First-principles data

According to HLE17, H2Ca2O3 (space group P-3m1) (-1.6% uniaxial strain along [11-20]) (remark: doubtful) has a hole effective mass (harmonic mean over directions) of 2.007 m_e.
According to PBEsol+SOC, Na3InCl6 (space group R3) (remark: doubtful) has a hole effective mass (harmonic mean over directions) of 3.396 m_e.
According to DFT-r2SCAN, Cs2Rb2KCuAs2 (space group R-3m) (on the lattice of Cs2Rb2KCuSb2) (remark: doubtful) has a hole effective mass (harmonic mean over directions) of 1.968 m_e.
At the DFT-PBEsol level, Al2O3 (space group C2/m) shows a hole effective mass (harmonic mean over directions) of 1.378 m_e.
According to DFT-HSE06, BaHfN2 (space group P4/nmm) (remark: doubtful) has a hole effective mass (harmonic mean over directions) of 0.830 m_e.
At the DFT-PBEsol level, AlGaSb2O8 (space group Cm) (remark: doubtful) shows a hole effective mass (harmonic mean over directions) of 5.250 m_e.
According to DFT-PBEsol, Ga2In2Te5Se (space group P1) has a hole effective mass (harmonic mean over directions) of 0.147 m_e.
According to DFT-HSE06, HfSn3S7Se (space group R3m) (remark: doubtful) has a hole effective mass (harmonic mean over directions) of 1.183 m_e.